Computed values

| Formula | Symmetry | System | Functional | Remark | Result |
|---|---|---|---|---|---|
| Np-Ni-Pt compound NpNi₄Pt | F-43m, #216 | (111) surface plane | r2SCAN | on the Np side of (111), with the saddle 0.62 eV below the gas | ΔE‡_diss from H₂O(g) (r²SCAN) 0.00 eV |
| scandium hafnium nitride (Sc₃Hf₅N₈) | R-3m, #166 | (01-12) surface plane | r2SCAN | on the ScHf3N4 side of (01−12), with the saddle 0.51 eV below the gas | ΔE‡_diss from H₂O(g) (r²SCAN) 0.00 eV |
| WC-type chromium monocarbide(11-21) surface | - | - | r2SCAN | on (11−21), with the saddle 0.56 eV below the gas | ΔE‡_diss from H₂O(g) (r²SCAN) 0.00 eV |
| Rh3CuAl2 | P4/mmm | (110) surface | r2SCAN | on (110), with the saddle 0.05 eV below the gas | ΔE‡_diss from H₂O(g) (r²SCAN) 0.00 eV |
| Ta4W2Mo3 | P-3m1 | (11-20) surface | r2SCAN | on (11−20), with the saddle 0.44 eV below the gas | ΔE‡_diss from H₂O(g) (r²SCAN) 0.00 eV |
| Y₅AsTe₄(10-110) surface | R-3m, #166 | - | r2SCAN | on (1 0 −1 10), with the saddle 0.13 eV below the gas | ΔE‡_diss from H₂O(g) (r²SCAN) 0.00 eV |
| Zr₃Ru₃Ge₂B(11-21) surface | P-62m, #189 | - | r2SCAN | on the RuB side of (11−21), with the saddle 0.67 eV below the gas | ΔE‡_diss from H₂O(g) (r²SCAN) 0.00 eV |
| Ta-In compound Ta₃In | Pm-3n, #223 | (110) surface plane | r2SCAN | on (110), with the saddle 0.87 eV below the gas | ΔE‡_diss from H₂O(g) (r²SCAN) 0.00 eV |
| Ti-Ni-Ga compound TiNi₄Ga₃ | Im-3m, #229 | (110) surface plane | r2SCAN | on the TiNi2Ga side of (110), with the saddle 0.69 eV below the gas | ΔE‡_diss from H₂O(g) (r²SCAN) 0.00 eV |
| Nb₃B₃C(010) surface | Cmcm, #63 | - | r2SCAN | on the Nb side of (010), with the saddle 0.75 eV below the gas | ΔE‡_diss from H₂O(g) (r²SCAN) 0.00 eV |
| lithium nickel ruthenium silicide (LiNiRuSi) | F-43m, #216 | (110) surface plane | r2SCAN | on (110), with the saddle 0.38 eV below the gas | ΔE‡_diss from H₂O(g) (r²SCAN) 0.00 eV |
| ZrSi2-type hafnium digermanide(001) surface | - | - | r2SCAN | on (001), with the saddle 0.45 eV below the gas | ΔE‡_diss from H₂O(g) (r²SCAN) 0.00 eV |
| Ta-Nb-Mo compound TaNb₂Mo₂ | I4/mmm, #139 | (001) surface plane | r2SCAN | on (001), with the saddle 0.53 eV below the gas | ΔE‡_diss from H₂O(g) (r²SCAN) 0.00 eV |
| hafnium zirconium carbide (Hf₂ZrC₃) | P-3m1, #164 | (10-12) surface plane | r2SCAN | on (10−12), with the saddle 0.42 eV below the gas | ΔE‡_diss from H₂O(g) (r²SCAN) 0.00 eV |
| Hf3Ge2 | P4/mbm | (001) surface | r2SCAN | on the Hf side of (001), with the saddle 1.11 eV below the gas | ΔE‡_diss from H₂O(g) (r²SCAN) 0.00 eV |
| yttrium copper gold antimonide (Y₄Cu₂AuSb₈) | P-4m2, #115 | (001) surface plane | r2SCAN | on the Y side of (001), O next to Y, H to Sb and Y | ΔE‡_diss from H₂O(g) (r²SCAN) 0.06 eV; dissociation barrier of adsorbed H₂O (r2SCAN) 0.90 eV; H₂O dissociation TS energy (r2SCAN) 0.058 eV |
| actinium gold germanide (AcAu₃Ge) | I4mm, #107 | (112) surface plane | r2SCAN | on the Ge side of (112), with the saddle 0.32 eV below the gas | ΔE‡_diss from H₂O(g) (r²SCAN) 0.00 eV |
| Zr₅BN₄(001) surface | I4/m, #87 | - | r2SCAN | on (001), with the saddle 0.51 eV below the gas | ΔE‡_diss from H₂O(g) (r²SCAN) 0.00 eV |
| Ti₆SiC₄(0001) surface | P6₃/mmc, #194 | - | the study of a molecule's splitting in DFT (r2SCAN, on a path from the gas that only a learned potential relaxed) | on (0001) | ΔE‡_diss from H₂O(g) (r²SCAN) 0.00 eV |
| Ag-Ga compound Ag₃Ga | P-6m2, #187 | (0001) surface plane | r2SCAN | on the Ga side of (0001), next to Ga | ΔE‡_diss from H₂O(g) (r²SCAN) 0.92 eV; r2SCAN energy of H₂O fragments coadsorbed on neighboring sites 0.46 eV; H₂O dissociation TS energy (r2SCAN) 0.924 eV |
| Bi4InSe7 | C2/m | (001) surface | r2SCAN | on the second side of (001), O next to Bi, H to Se | ΔE‡_diss from H₂O(g) (r²SCAN) 0.83 eV; dissociation barrier of adsorbed H₂O (r2SCAN) 1.27 eV; H₂O dissociation TS energy (r2SCAN) 0.825 eV; r2SCAN energy of H₂O fragments coadsorbed on neighboring sites 0.65 eV |
| Dy2ThGa4 | Immm | (001) surface | r2SCAN | on (001), with the saddle 0.55 eV below the gas | ΔE‡_diss from H₂O(g) (r²SCAN) 0.00 eV |
| titanium niobium carbide (Ti₂NbC₃) | Pnma, #62 | (010) surface plane | r2SCAN | on (010), with the saddle 0.06 eV below the gas | ΔE‡_diss from H₂O(g) (r²SCAN) 0.00 eV |
| nickel hafnium silicide (Ni₂HfSi) | P6₃/mmc, #194 | (0001) surface plane | r2SCAN | on the Hf side of (0001), with the saddle 0.94 eV below the gas | ΔE‡_diss from H₂O(g) (r²SCAN) 0.00 eV |